First-principles data

Q: What does PBEsol give for AuCs₅O₂Te (#123) (-1.5% uniaxial strain along [001])?
A: The volume is 37 Å³ per atom.

Q: What does HSE06 give for chalcopyrite CdSiAs₂ (-2.25% biaxial strain in the (100) plane, other dimensions held)?
A: The mean distance to the nearest neighbour is 2.399 Å, the shortest distance from Si to its first shell of neighbours is 2.327 Å and the longest distance from Si to its first shell of neighbours is 2.332 Å.